Calculated properties

Q: What does DD-PBE0 on HSE06 geometries give for a substitutional N impurity at the O site adjacent to a substitutional Ge impurity at the In site (NO–GeIn) in bixbyite In2O3 in Ia-3 (charge +3, spin 1/2, on the In site with 6 O at a mean 2.19 Å, about C1 symmetry, nucleus: In with 6 O at 2.11 to 2.30 Å, 3.21 Å from the atom with the most spin)?
A: The C_Q(¹¹⁵In) is 176 MHz and the spin-up minus spin-down electron count in the atom's Voronoi cell is 0.009 electrons.

Q: What does r2SCAN on HSE06 geometries give for N on O's site next to Sn on Ga's site in InGaZnO4 in P2/m (Ga and Zn ordered in rows, charge +1, spin 1/2, on the O site with 2 Ga and 2 Zn at a mean 2.03 Å, about C1 symmetry, nucleus: In with 6 O at 2.13 to 2.25 Å, 3.31 Å from the atom with the most spin)?
A: The C_Q(¹¹⁵In) is 153 MHz and the spin-up minus spin-down electron count in the atom's Voronoi cell is -0.002 electrons.